{"compound": "HfO2-on-SiO2 dielectric stack on the (001) surface of silicon", "system": "Si atom (bonded to 1 O at 1.65 Å and 3 Si at 2.37 to 2.49 Å; 1.3 Å from the defect's centre; 0.4 Å into the Si from the Si/SiO2 interface at the channel's upper face) at an O vacancy (charge 0; 0.1 Å into the amorphous SiO2 from the Si/SiO2 interface at the channel's upper face) in a stack", "method": "HSE06 ΔSCF", "remark": "atoms' shifts narrowly missed their lab check; one small model of the interface; the frozen core made Si's shifts 12% too large in test molecules", "ΔEB(Si 2p) referenced to the mean EB inside the Si without the defect [eV]": 1.19}
{"compound": "SiO2/4H-SiC(11-20) interface", "system": "Si atom (bonded to 1 O at 1.83 Å and 3 C at 1.85 to 1.86 Å; 1.9 Å from the defect's centre; 2.3 Å into the 4H-SiC from the interface) at a C vacancy (charge +1; spin moment 1 μB; 2.2 Å into the 4H-SiC from the interface) in a stack", "method": "HSE06 ΔSCF", "remark": "atoms' shifts narrowly missed their lab check; one small model of the interface; the mean of any spin-split line; atoms move off their sites; the frozen core made Si's shifts 12% too large in test molecules", "ΔBE(Si 2p) vs. the interior average of defect-free 4H-SiC [eV]": 1.54}
{"compound": "Si(111) with an overlayer of SiO2 (model 2)", "system": "Si atom (bonded to 3 Si at 2.36 to 2.37 Å; 0.0 Å from the defect's centre; 0.6 Å into the Si from the interface) at a Si dangling bond (backed by three Si, a centre of the Pb family) (charge -1; 0.6 Å into the Si from the interface) in a stack", "method": "PBEsol ΔSCF on HSE06 geometries", "remark": "atoms' shifts narrowly missed their lab check; one small model of the interface; the frozen core made Si's shifts 12% too large in test molecules", "Si 2p chemical shift relative to the same atom in the absence of the defect [eV]": -1.28, "initial-state component of the Si 2p CLS vs. the same atom in the defect-free cell [eV]": -1.02, "screening part of the defect-induced Si 2p core-level shift (same atom, with vs. without the defect) [eV]": -0.26}
{"compound": "fully strained Si0.5Ge0.5 epilayer on (001)-oriented silicon", "system": "Si atom (bonded to 2 Si at 2.36 to 2.49 Å and 1 Ge at 2.40 Å; 2.0 Å from the defect's centre; 2.1 Å into the Si0.5Ge0.5 from the interface) at a Ge vacancy (charge 0; 3.5 Å into the Si0.5Ge0.5 from the interface) in a stack", "method": "r2SCAN ΔSCF on HSE06 geometries", "remark": "atoms' shifts narrowly missed their lab check; one small model of the interface; the frozen core made Si's shifts 12% too large in test molecules", "Si 2p CLS vs. the mean BE in the defect-free Si0.5Ge0.5 interior [eV]": -0.03}
{"compound": "4H-SiC", "system": "C-Ga pair (C_i–Ga_Si), 4H polytype, charge -1, on the Si site with 4 C at 1.88 to 1.89 Å and the C site with 4 Si at 1.88 to 1.90 Å, atom: Si with 5 C at 1.86 to 1.94 Å, 1.9 Å from the defect", "method": "PBEsol ΔSCF on r2SCAN geometries", "remark": "such values missed their lab check; the frozen core may make Si's shifts 10 to 20% too large", "Si 2p BE shift referenced to the same crystallographic site in the pristine host [eV]": -0.63, "Si 2p BE shift referenced to the mean over Si sites in the pristine host [eV]": -0.61}